Crystal	Symmetry	Case	Theory	Remark	Result
HZO (HfZrO4)	No. 7	defect pair of a N-for-O substitution and a Sc-for-Hf substitution, polar orthorhombic phase, Hf and Zr in alternate (001) planes, charge 0, on the O site with 2 Hf at 2.04 to 2.13 Å and 1 Zr at 2.17 Å, atom: O with 1 N at 1.52 Å, 1 Sc at 2.02 Å and 1 Zr at 2.13 Å, 1.5 Å from the defect	HSE06 ΔSCF on r2SCAN geometries	such values missed their lab check	core-level O 1s binding-energy shift (relative to the same site in the perfect crystal) 1.47 eV; core-level O 1s binding-energy shift (relative to the mean over O's sites in the perfect crystal) 1.23 eV
BN	F-43m	C on N's site next to a vacancy of B, charge -2, C3v symmetry, atom: the defect's C, with 3 B as neighbours	r2SCAN meta-GGA	-	on-site force constant (stiffest axis, with all other atoms held) 42.3 eV/Å²; on-site force constant (middle axis, with all other atoms held) 41.5 eV/Å²; on-site force constant (softest axis, with all other atoms held) 15.1 eV/Å²
amorphous oxide of Ga and Zn in the atomic ratio 5:1	-	O atom (bonded to 3 Ga; 2.82 Å from the defect) at an O vacancy (charge 0; the missing O was bonded to 2 Ga and 1 Zn; nearest metals Ga at 1.4 Å, Ga at 1.6 Å, Zn at 2.3 Å, Ga at 2.8 Å and Ga at 3.2 Å)	r2SCAN meta-GGA	not checked against measurements; a learned potential made the glass; with the core hole its sign may differ	initial-state O 1s binding-energy shift (relative to its element's mean in the defect-free film) 0.07 eV; initial-state O 1s binding-energy shift (relative to the same atom without the defect) -0.16 eV
W substituting for Zn near the a-Al2O3/a-InGaZn4O7 interface	-	distance from interface 1 into the amorphous Al2O3: 0.0 Å	TASK	one site in one model; the same calculation in HSE06 missed its lab check	transition level above valence band of amorphous InGaZn4O7 (+4/+3) 0.97 eV; transition level above valence band of amorphous InGaZn4O7 (+3/+2) 1.68 eV
gaseous NbCl4(NHtBu)⁺	-	doublet, cation of: (tert-butylamido)tetrachloroniobium	ωB97X-D3(BJ)	the ion is at best metastable	shortest Nb-Cl distance (center to ligand) 2.209 Å; longest Nb-Cl distance (center to ligand) 2.280 Å; Nb-N distance 2.139 Å; smallest Cl-Nb-Cl angle 97 degrees; largest Cl-Nb-Cl angle 154 degrees; smallest Cl-Nb-N angle 77 degrees
dissociation of adsorbed CH2CH into adsorbed CH2C and H on the Hf/N-terminated HfN(100) surface	-	-	r2SCAN+rVV10//rev-vdW-DF2	the same calculation in rev-vdW-DF2 missed its lab check	activation barrier from the adsorbed reactant 1.20 eV
single Al adatom on α-cristobalite SiO2(101) with 2.4 OSiMe3 and 2.4 OH per nm²	-	unreacted adsorbed state	rev-vdW-DF2	the same calculation in r2SCAN+rVV10 missed its lab check; may include a change of the surface itself; an atom lies within the surface	binding energy against the free atom (positive if bound) 0.78 eV
amorphous HfO2 on amorphous In3GaZn2O8	-	interstitial O (charge 0; 2.8 Å into the amorphous HfO2 from the interface; nearest its centre are O at 0.0 Å, Hf at 2.1 Å and Hf at 2.2 Å) in a stack	PBEsol on HSE06 geometries	atoms' shifts narrowly missed their lab check; one small model of the interface; includes a wider rearrangement of the stack; atoms move off their sites	initial-state Hf 4f binding-energy shift caused by the defect (one atom 2.1 Å from the defect's centre) -0.08 eV; initial-state Hf 4f binding-energy shift caused by the defect (mean over 2 atoms 2.2 Å from the defect's centre) -0.08 eV; initial-state O 1s binding-energy shift caused by the defect (one atom 2.5 Å from the defect's centre) -0.12 eV; initial-state O 1s binding-energy shift caused by the defect (one atom 2.6 Å from the defect's centre) 0.01 eV; initial-state O 1s binding-energy shift caused by the defect (one atom 2.7 Å from the defect's centre, the lower in value of 2 sorts there) -0.14 eV; initial-state O 1s binding-energy shift caused by the defect (one atom 2.7 Å from the defect's centre, the higher in value of 2 sorts there) 1.99 eV
substitutional Al on the Ru sublattice at the Σ7 (321)/[-111] STGB in CsCl-type RuAl	-	one antisite atom per 1.00 nm²	r2SCAN meta-GGA	not checked against measurements	segregation energy from a substitutional site in bulk RuAl (negative if bound) (most stable site) -0.47 eV
gallium nitride (GaN)	-	interstitial Mo, charge +2, spin 1, about Cs symmetry, nucleus: Ga with 4 N at 1.94 to 1.96 Å, 3.68 Å from the atom with the most spin, mean of 2 alike	r2SCAN on HSE06 geometries	-	quadrupole coupling eQVzz/h of ⁶⁹Ga 6.30 MHz; net spin on the atom (in its Voronoi cell) 0.008 electrons
capacitor at V = 0 (film: wurtzite Al0.67Sc0.33N (0001), both electrodes: TiN (111) with Ti termination)	-	8 cation planes thick, ordered alloy with zigzag chains of the rarer cation, rock-salt TiN strained to fit the film, single domain, with Ga in place of all the outermost cations at its top interface	PBEsol on r2SCAN+rVV10 geometries	not checked against measurements; the electrode is strained by up to 5.6%; an interface reacted; carriers spilled into the film in r2SCAN+rVV10, so barriers and fields reflect a pinned band edge, not the interface	difference between the polarities in the two interfaces' mean electron barrier (polarized up minus down) -0.05 eV
HfO2	Pca21	Ta on Hf's site, charge 0, spin 1/2, about C1 symmetry, nucleus: Ta with 7 O at 2.02 to 2.25 Å, part of the defect and with the most spin	PBEsol on HSE06 geometries	transition-metal guests' couplings missed their lab check; the electron may be partly the host's own; the orbital term is left out, and may be large; the isotropic part lacks core polarization	axial ¹⁸¹Ta hyperfine coupling b (A∥ = a + 2b) -68.5 MHz
SnS-type GeTe monolayer	-	energy-minimized from a polar starting model	DFT-LDA	not checked against measurements	lattice constant along the armchair axis 4.199 Å; lattice constant along the zigzag axis 4.142 Å; thickness between its outer atomic planes 3.02 Å; polar displacement of the metals along the armchair axis 0.177 Å; in-plane 2D polarization 259 pC/m; effective charge of a metal atom over its polar displacement 7.9 e
gas-phase silylation ScCp2Cl + SiH4 → Sc(SiH3)CpCl + CpH	-	-	r2SCAN-D4//ωB97X-D3(BJ)	not checked against measurements	reaction enthalpy at 298 K 218.5 kJ/mol
reaction HCOOH* → HCO* + OH* on Ru(0001) precovered with 1.9 (MeCp) per nm²	-	simulation cell of 1.59 nm² in the surface plane	r2SCAN+rVV10//rev-vdW-DF2	the same calculation in rev-vdW-DF2 missed its lab check on clean surfaces' barriers; an adsorbed state may be short-lived	reverse activation barrier from the separately adsorbed products 1.04 eV
SiMe3Cl adsorbed on Pt(111), with a quarter layer of O in fcc hollows (2×2)	-	non-dissociative adsorption, θ = 0.94 nm⁻²	rev-vdW-DF2	not checked against measurements; at best metastable, as a reacted form is lower in r2SCAN+rVV10	adsorption energy (negative if bound) -0.62 eV
aluminum nitride (AlN)	-	S-for-N substitution, overall spin moment 0 μB when the defect charge is +1, 1 μB when it is 0	DD-r2SCAN	such values missed their lab check	relaxation energy (charge +1, from the geometry of charge 0) 1.51 eV; Huang Rhys factor (charge +1, from the geometry of charge 0) 25; effective phonon energy (charge +1, along the +1/0 configuration coordinate) 55 meV; effective phonon energy (charge 0, along the +1/0 configuration coordinate) 57 meV; emission width at 0 K (hole capture at charge 0) 0.72 eV
the reaction Si2Cl6* → 2 SiCl3* on Si-terminated C54-TiSi2(111) precovered with 3.7 N(CH3)2 per nm²	-	1.36 nm² cell	harmonic transition-state theory on RPBE//rev-vdW-DF2	only an estimate, as no saddle converged; may be too fast, as any rise to the separated fragments isn't counted; the reactant is unbound in this method, so this means little	log10 of the forward rate constant in s⁻¹ (200 °C) -10.1; log10 of the forward rate constant in s⁻¹ (300 °C) -5.7; log10 of the forward rate constant in s⁻¹ (400 °C) -2.7
a Ge dangling bond (backed by two Si and one Ge) near the interface of SiO2 on relaxed Si0.5Ge0.5(001)	-	0.9 Å into the Si0.5Ge0.5 from interface 1, total charge 0, reaction: Ge-H + H′2 → Ge-H′ + HH′	RPBE	one path at one site in one model; HSE06 and r2SCAN have different tops; the same calculation in HSE06 missed its lab check	forward barrier 3.28 eV; reverse barrier 3.28 eV
amorphous Al2O3/monolayer WSe2 stack	-	O dangling bond (backed by two Al) (charge -1; 1.5 Å into the amorphous Al2O3 from the interface; nearest its centre are O at 0.0 Å, Al at 1.7 Å and Al at 1.7 Å) in a stack	PBEsol on HSE06+D3(BJ) geometries	atoms' shifts narrowly missed their lab check; one small model of the interface	initial-state O 1s binding-energy shift caused by the defect (one atom 2.9 Å from the defect's centre, the lower in value of 2 sorts there) -0.66 eV; initial-state O 1s binding-energy shift caused by the defect (mean over 2 atoms 2.9 Å from the defect's centre, the higher in value of 2 sorts there) -0.57 eV; initial-state Al 2p binding-energy shift caused by the defect (one atom 3.0 Å from the defect's centre) -0.37 eV; initial-state O 1s binding-energy shift caused by the defect (one atom 3.0 Å from the defect's centre) -0.56 eV; initial-state O 1s binding-energy shift caused by the defect (one atom 3.1 Å from the defect's centre) -0.41 eV; initial-state Al 2p binding-energy shift caused by the defect (one atom 3.2 Å from the defect's centre) -0.40 eV
monoclinic gallium oxide	-	P-for-O substitution, O site surrounded by 3 Ga atoms averaging 1.91 Å away, m_tot(q = +1) = 0 μB, m_tot(q = 0) = 1 μB, q = +1 not in its ground-state configuration	DD-r2SCAN	a lower electronic state was found; one charge is never the lowest (negative U); one vibration describes it poorly; the host also self-traps holes; such values missed their lab check	emission width at 0 K (hole capture at charge 0) 0.39 eV
the sublimation Zn4(C5H9O)4(Et)4(s) → Zn4(C5H9O)4(Et)4(g) (C5H9O has SMILES [O-]CC1CCC1)	-	molecular crystal, space group I41/a, 2 formula units per primitive cell	r2SCAN-D4//rev-vdW-DF2	the same calculation in rev-vdW-DF2 missed its lab check on differences between like compounds	static sublimation energy (no vibrations) 175.0 kJ/mol; sublimation enthalpy at 298 K 171.5 kJ/mol; D4 dispersion part of the static sublimation energy 124.7 kJ/mol
As vacancy with added F near the Al2O3/Ga-terminated GaAs(001) interface	-	1.7 Å inside GaAs from interface 1, the cation-terminated top GaAs (001) surface capped by Al2O3	r2SCAN meta-GGA	one site in one model; shallow levels aren't counted; includes a wider rearrangement of the stack; its depth differs with its charge	stable charge across the gap of GaAs 0.00 e
bare Ag(111) following bromine adsorption, 1.2 × 10¹⁴ cm⁻² Br added	-	removal of one surface atom as AgBr(g), lateral cell area of 0.86 nm²	RPBE//r2SCAN+rVV10	not checked against measurements; an upper bound	removal energy (at the easiest site found, with any ligands taken from the surface) 2.05 eV